{"compound": "Mn2Co3Ni5", "space_group": "P4/mmm, no. 123", "system": "fixed Mn2Pt3Ni5 cell", "method": "r²SCAN", "total magnetic moment per atom [Bohr magnetons per atom]": 1.72}
{"compound": "TiNiPb", "space_group": "F-43m, no. 216", "system": "fixed TiPtPb cell", "method": "SCAN", "total magnetic moment per atom [Bohr magnetons per atom]": 0.00}
{"compound": "Co5Ir", "space_group": "P4/mmm, no. 123", "method": "r²SCAN+rVV10", "total magnetic moment per atom [Bohr magnetons per atom]": 1.67}
{"compound": "FeCl2F6", "space_group": "R-3, no. 148", "system": "P = 4.5 GPa", "method": "PBEsol", "total magnetic moment per atom [Bohr magnetons per atom]": 0.23}
{"compound": "HfZr2VSe8", "space_group": "P2/m, no. 10", "method": "rev-vdW-DF2", "total magnetic moment per atom [Bohr magnetons per atom]": 0.10}
{"compound": "UFeSe3", "space_group": "Cmcm, no. 63", "method": "r²SCAN", "remark": "doubtful: it relaxed to a cell whose proportions differ from the given one's by over 8%", "total magnetic moment per atom [Bohr magnetons per atom]": 1.20}
{"compound": "NaHoO2", "space_group": "R-3m, no. 166", "method": "HSE06", "total magnetic moment per atom [Bohr magnetons per atom]": 1.00}
{"compound": "MoCu3Co2", "space_group": "P-6m2, no. 187", "method": "LAK", "total magnetic moment per atom [Bohr magnetons per atom]": 0.62}
{"compound": "ZnMn2SnO6", "space_group": "R3, no. 146", "system": "AFM stacking of FM (0001) layers", "method": "PBEsol+U", "total magnetic moment per atom [Bohr magnetons per atom]": 0.20}
{"compound": "Pb2MnGa2O6", "space_group": "R-3m, no. 166", "system": "P = 5 GPa", "method": "TASK", "total magnetic moment per atom [Bohr magnetons per atom]": 0.44}
{"compound": "GdNiSi", "space_group": "I41md, no. 109", "method": "HSE06", "total magnetic moment per atom [Bohr magnetons per atom]": 2.40}
{"compound": "Co4Pd4PtRu4", "space_group": "I4/m, no. 87", "method": "BEEF-vdW", "total magnetic moment per atom [Bohr magnetons per atom]": 0.55}